Calculated properties

Within ωB97M-V//ωB97X-D3(BJ), the gas-phase ion-pair formation e⁻ + Ga(acac)3 → Ga(acac)2⁺ + acac⁻ + e⁻ (acac: acetylacetonato) (remark: not checked against measurements) is found to have a 0 K thermochemical limit for the reaction of 6.03 eV.

the gas-phase dissociative electron attachment e⁻ + NiCl2(PH3) → NiCl2⁻ + PH3 was studied in r2SCAN-D4//ωB97X-D3(BJ) (remark: not checked against measurements), where its 0 K thermochemical limit for the reaction equals -1.75 eV.

Within r2SCAN-D4//ωB97X-D3(BJ), the gas-phase ion-pair formation e⁻ + SiI(OMe)3 → Si(OMe)3⁺ + I⁻ + e⁻ (remark: not checked against measurements) is found to have a 0 K thermochemical limit for the reaction of 6.70 eV.

Within ωB97M-V//ωB97X-D3(BJ), the gas-phase dissociative ionization e⁻ + ScCl3(CO) → ScCl2(CO) + Cl⁺ + 2 e⁻ (remark: not checked against measurements) is found to have a 0 K thermochemical limit for the reaction of 17.77 eV.

the gas-phase ion-pair formation e⁻ + SiI(NMe2) → SiI⁺ + NMe2⁻ + e⁻ was studied in CCSD(T)//ωB97X-D3(BJ) (remark: not checked against measurements), where its 0 K thermochemical limit for the reaction equals 10.61 eV.

Within B2GP-PLYP-D3(BJ)//ωB97X-D3(BJ), the gas-phase reaction e + SO₃ → SO₂ + O⁺ + 2e (remark: not checked against measurements) is found to have a 0 K thermochemical limit for the reaction of 17.02 eV.

Within CCSD(T)//ωB97X-D3(BJ), the gas-phase dissociative electron attachment e⁻ + AlMe(OH) → Al(OH) + CH3⁻ (remark: not checked against measurements) is found to have a 0 K thermochemical limit for the reaction of 1.31 eV.

Within B2GP-PLYP-D3(BJ)//ωB97X-D3(BJ), the gas-phase ion-pair formation e⁻ + SiCl2(NHMe2) → SiCl(NHMe2)⁺ + Cl⁻ + e⁻ (remark: not checked against measurements) is found to have a 0 K thermochemical limit for the reaction of 6.77 eV.